DFT results

interstitial H in amorphous In-Si-Zn oxide (In:Si:Zn = 3:1:2), charge -1, as a hydroxyl whose O is bonded to In at 2.17 Å, In at 2.21 Å, In at 2.39 Å, with the next O 2.29 Å from H
functional: r²SCAN
remark: a learned potential made the glass; this method's wavenumbers just missed their lab check
harmonic O-H stretch wavenumber: 3437 cm-1
O-H bond length: 0.979 Å
Bader charge of H: 0.54 e

hydrogen interstitial defect in a-In-Sb-O, In/Sb = 5/1, charge -1, hydroxyl O bonded to In at 2.06 and 2.15 Å, next O at 1.7 Å from H
functional: r²SCAN
remark: a learned potential made the glass; this method's wavenumbers just missed their lab check
harmonic O-H stretch wavenumber: 3180 cm-1
O-H bond length: 0.990 Å
Bader charge of H: 0.62 e

amorphous SnO2 containing an H_i defect, charge -1, as a hydroxyl whose O is bonded to Sn at 1.96 Å, with the next O 1.84 Å from H
functional: r²SCAN
remark: a learned potential made the glass; this method's wavenumbers just missed their lab check
harmonic O-H stretch wavenumber: 3480 cm-1
O-H bond length: 0.976 Å
Bader charge of H: 0.60 e

interstitial hydrogen in amorphous indium gallium zinc oxide (In:Ga:Zn = 2:3:1), +1 charge state, OH with O bonded to Zn (2.02 Å) and In×2 (2.19/2.25 Å), d(H···O) = 1.59 Å to the next O
functional: r²SCAN
remark: a learned potential made the glass; this method's wavenumbers just missed their lab check
harmonic O-H stretch wavenumber: 2703 cm-1
O-H bond length: 1.017 Å
Bader charge of H: 0.64 e

interstitial hydrogen in amorphous indium gallium magnesium oxide (In:Ga:Mg = 1:1:1), charge +1, hydroxyl O bonded to Mg at 2.04 and 2.12 Å and In at 2.25 Å, next O at 1.6 Å from H
functional: r²SCAN
remark: a learned potential made the glass; this method's wavenumbers just missed their lab check
harmonic O-H stretch wavenumber: 3133 cm-1
O-H bond length: 0.992 Å
Bader charge of H: 0.61 e

hydrogen interstitial defect in a-In-Y-O, In/Y = 5/1, q = +1, hydroxyl, d(O–In) = 2.22, 2.33 Å, d(O–Y) = 2.29 Å, d(H···O) = 1.59 Å to the next O
functional: r²SCAN
remark: a learned potential made the glass; this method's wavenumbers just missed their lab check
harmonic O-H stretch wavenumber: 3128 cm-1
O-H bond length: 0.991 Å
Bader charge of H: 0.61 e

interstitial H in amorphous In-Sn-Zn oxide (In:Sn:Zn = 4:1:1), charge -1, as a hydroxyl whose O is bonded to In at 2.21 Å, In at 2.23 Å, Zn at 2.25 Å, with the next O 1.76 Å from H
functional: r²SCAN
remark: a learned potential made the glass; this method's wavenumbers just missed their lab check
harmonic O-H stretch wavenumber: 3456 cm-1
O-H bond length: 0.978 Å
Bader charge of H: 0.60 e

interstitial H in amorphous In-Sn-Zn oxide (In:Sn:Zn = 1:1:1), charge +1, as a hydroxyl whose O is bonded to In at 2.13 Å, In at 2.21 Å, In at 2.24 Å, with the next O 1.79 Å from H
functional: r²SCAN
remark: a learned potential made the glass; this method's wavenumbers just missed their lab check
harmonic O-H stretch wavenumber: 3349 cm-1
O-H bond length: 0.985 Å
Bader charge of H: 0.63 e

hydrogen interstitial defect in a-In-Ti-O, In/Ti = 5/1, q = +1, hydroxyl with O–Ti = 1.98 Å and O–In = 2.07 Å, next O at 1.99 Å from H
functional: r²SCAN
remark: a learned potential made the glass; this method's wavenumbers just missed their lab check
harmonic O-H stretch wavenumber: 3482 cm-1
O-H bond length: 0.978 Å
Bader charge of H: 0.63 e

interstitial hydrogen in amorphous indium gallium zinc oxide (In:Ga:Zn = 5:1:6), charge +1, hydroxyl O bonded to Zn at 1.98 and 2.00 Å and In at 2.20 Å, next O at 1.6 Å from H
functional: r²SCAN
remark: a learned potential made the glass; this method's wavenumbers just missed their lab check
harmonic O-H stretch wavenumber: 2889 cm-1
O-H bond length: 1.007 Å
Bader charge of H: 0.63 e

hydrogen interstitial defect in a-In-Sn-O, In/Sn = 5/1, charge -1, hydroxyl O bonded to In at 2.09 and 2.11 Å, next O at 1.45 Å from H
functional: r²SCAN
remark: a learned potential made the glass; this method's wavenumbers just missed their lab check
harmonic O-H stretch wavenumber: 2653 cm-1
O-H bond length: 1.015 Å
Bader charge of H: 0.63 e

interstitial hydrogen in amorphous indium gallium zinc oxide (In:Ga:Zn = 3:1:2), charge +1, H bonded to an O whose Zn neighbours lie at 1.92, 2.03, 2.15 Å, next O at 2.11 Å from the H
functional: r²SCAN
remark: a learned potential made the glass; this method's wavenumbers just missed their lab check
harmonic O-H stretch wavenumber: 3614 cm-1
O-H bond length: 0.973 Å
Bader charge of H: 0.61 e

interstitial hydrogen in amorphous indium aluminum zinc oxide (In:Al:Zn = 3:1:2), -1 charge state, OH with O bonded to Zn (2.01 Å) and In×2 (2.21/2.39 Å), d(H···O) = 1.78 Å to the next O
functional: r²SCAN
remark: a learned potential made the glass; this method's wavenumbers just missed their lab check
harmonic O-H stretch wavenumber: 3288 cm-1
O-H bond length: 0.987 Å
Bader charge of H: 0.62 e

hydrogen interstitial defect in a-In-Ge-O, In/Ge = 5/1, charge +1, H bonded to an O whose In neighbours lie at 2.20, 2.26, 2.31 Å, next O at 1.69 Å from the H
functional: r²SCAN
remark: a learned potential made the glass; this method's wavenumbers just missed their lab check
harmonic O-H stretch wavenumber: 3220 cm-1
O-H bond length: 0.990 Å
Bader charge of H: 0.61 e